First-principles data

Crystal, Space group, System, Functional, Remark, Result, measured
V2GaC, P63/mmc, -, r2SCAN, -, volumetric expansion from zero-point vibrations relative to the static lattice 0.61 % of volume; 300 K volume 11.89 Å³ per atom; mass density at 300 K 6.41 g/cm3; static bulk modulus 188 GPa; modulus of hydrostatic compression at a temperature of 0 K 184 GPa; modulus of hydrostatic compression at a temperature of 300 K 181 GPa, density 6.39 g/cm³ (theoretical density from lattice parameters)
LiSr3NbO6, R-3c, -, r2SCAN, -, Frohlich coupling strength for holes 5.78; mean LO phonon frequency ω_LO 64 meV, -
chalcopyrite Ga0.5Al0.5As, -, -, r2SCAN, -, largest linear electro-optic coefficient 1.89 pm/V; maximum electro-optic figure of merit n³r 56.8 pm/V; highest n³r normalized by the relative permittivity in the field direction 4.87 pm/V, -
alpha-BaAl2Ge2, -, p-type carriers, r2SCAN+SOC, "The undoped crystal's own electrons and holes change the coefficient by 10 μV/K or more up to 10²⁰ per cm³ at 300 K, up to 10²⁰ at 600 K and up to 10²⁰ at 900 K, and the second set's often at heavier doping and lower temperature too. Those values, of which some even have their sign reversed, hang on the overlap, and on giving electrons and holes the same relaxation time. r2SCAN can close a real gap. HSE06 gives these bands no gap", Seebeck coefficient at 300 K and a carrier concentration of 1e+18 cm⁻³ -7 uV/K; Seebeck coefficient at 300 K and a carrier concentration of 1e+19 cm⁻³ -5 uV/K; Seebeck coefficient at 300 K and a carrier concentration of 1e+20 cm⁻³ 12 uV/K; Seebeck coefficient at 300 K and a carrier concentration of 1e+21 cm⁻³ 27 uV/K, -
BaAg2GeS4, I-42m, -, r2SCAN+SOC, -, thermopower of the undoped material at 600 K assuming DOS-proportional scattering -773 uV/K; thermopower of the undoped material at 900 K assuming DOS-proportional scattering -542 uV/K, -
rubidium tetracyanoplatinate (Rb2Pt(CN)4), Imma, p-type carriers, r2SCAN+SOC, -, Seebeck coefficient at 900 K and a carrier concentration of 1e+18 cm⁻³ 701 uV/K; Seebeck coefficient at 900 K and a carrier concentration of 1e+19 cm⁻³ 502 uV/K; Seebeck coefficient at 900 K and a carrier concentration of 1e+20 cm⁻³ 302 uV/K; Seebeck coefficient at 900 K and a carrier concentration of 1e+21 cm⁻³ 88 uV/K, -
La2FeAlO6, R-3, at 600 K, r2SCAN+U, -, third-order anharmonic force in classically sampled thermal configurations as a percent of the harmonic force 18; 4ph percentage of the scattering rate of heat-carrying modes 24; percentage contribution of tunneling to thermal conductivity 34, -
NaCl-type barium polonide, -, -, r2SCAN+rVV10, -, c_V(298 K) 0.143 J g⁻¹ K⁻¹, -
Sc6Co16Si7, Fm-3m, -, r2SCAN, -, average on-site harmonic force constant for scandium 128 N/m; average on-site harmonic force constant for cobalt 180 N/m; average on-site harmonic force constant for silicon 174 N/m, -
La3MnGaS7, P6_3, -, r2SCAN, -, "u_rms,∥c(S, 298 K) 0.098 Å; root-mean-square displacement of sulfur perpendicular to the c axis at 298 K 0.093 Å", -
BaCaSi, Pnma, -, r2SCAN, -, static dielectric constant ε_0 30.0, -
CdAlSbS, R3m, -, r2SCAN+rVV10, -, average volume per atom 27.0 Å³ per atom, -
TiFe, Pm-3m, -, HSE06+SOC, -, n_i at 300 K 1.6e+21 cm^-3; n_i at 600 K 1.6e+21 cm^-3; n_i at 900 K 1.7e+21 cm^-3, -
SrMgSn, Pnma, negative charge carriers (e⁻), HSE06+SOC, -, Seebeck coefficient at 900 K and a carrier concentration of 1e+18 cm⁻³ -51 uV/K; Seebeck coefficient at 900 K and a carrier concentration of 1e+19 cm⁻³ -60 uV/K; Seebeck coefficient at 900 K and a carrier concentration of 1e+20 cm⁻³ -128 uV/K; Seebeck coefficient at 900 K and a carrier concentration of 1e+21 cm⁻³ -100 uV/K, -
ZnBeTe2, Cm, -, r2SCAN and r2SCAN+rVV10, -, largest linear electro-optic coefficient 1.95 pm/V; maximum electro-optic figure of merit n³r 39.7 pm/V; highest n³r normalized by the relative permittivity in the field direction 4.22 pm/V, -
Ti3O3N2, Cm, 300 K, r2SCAN, -, lattice thermal conductivity κ_L in the a direction 8.2 W/(m·K); lattice thermal conductivity along [010] 9.9 W/(m·K); c-axis lattice thermal conductivity 10 W/(m·K), -
AgBS2, C2/c, -, r2SCAN+rVV10, has imaginary modes, softest phonon mode frequency (negative if unstable) -13 cm^-1; frequency of the highest phonon mode 797 cm^-1, -
Lu3BiO3, C2/m, p-type carriers, r2SCAN+SOC, "The undoped crystal's own electrons and holes change the coefficient by 10 μV/K or more up to 10¹⁸ per cm³ at 300 K, up to 10¹⁹ at 600 K and up to 10²⁰ at 900 K, and the second set's often at heavier doping and lower temperature too. Those values hang on the gap, and on giving electrons and holes the same relaxation time. r2SCAN usually makes a gap too narrow. HSE06 gives these bands a gap of 0.48 eV", Seebeck coefficient at 300 K and a carrier concentration of 1e+18 cm⁻³ 463 uV/K; Seebeck coefficient at 300 K and a carrier concentration of 1e+19 cm⁻³ 321 uV/K; Seebeck coefficient at 300 K and a carrier concentration of 1e+20 cm⁻³ 140 uV/K; Seebeck coefficient at 300 K and a carrier concentration of 1e+21 cm⁻³ 28 uV/K, -
KLaSiSe4, P2_1, -, r2SCAN and r2SCAN+rVV10, -, wavenumber of the highest-lying longitudinal polar phonon 473 cm^-1, -
AgHg2InS4, I-42m, negative charge carriers (e⁻), r2SCAN+SOC, "The undoped crystal's own electrons and holes change the coefficient by 10 μV/K or more up to 10¹⁸ per cm³ at 600 K and up to 10¹⁹ at 900 K, and the second set's often at heavier doping and lower temperature too. Those values hang on the gap, and on giving electrons and holes the same relaxation time. r2SCAN usually makes a gap too narrow. HSE06 gives these bands a gap of 0.90 eV", Seebeck coefficient at 900 K and a carrier concentration of 1e+18 cm⁻³ -128 uV/K; Seebeck coefficient at 900 K and a carrier concentration of 1e+19 cm⁻³ -134 uV/K, -
Bi3AsS6, P2_1/m, -, HSE06+SOC, -, "S (undoped, 600 K) -531 uV/K; S (undoped, 900 K) -364 uV/K", -
FeAsP, Pmn2_1, -, r2SCAN, -, Fröhlich coupling constant α for electrons 0.375; electron polaron stabilization energy 18 meV; polaron mass for electrons 1.4 m₀; mean LO phonon frequency ω_LO 47 meV, -
wurtzite GaP, P63mc, -, r2SCAN, -, hole Fröhlich coupling constant 0.22; Fröhlich coupling constant α_e 0.15, -
Y2VO4(PO4), I-4m2, -, r2SCAN, -, average phonon frequency of the Y atoms 189 cm^-1; average phonon frequency of the V atoms 439 cm^-1; average phonon frequency of the P atoms 636 cm^-1; average phonon frequency of the O atoms 472 cm^-1, -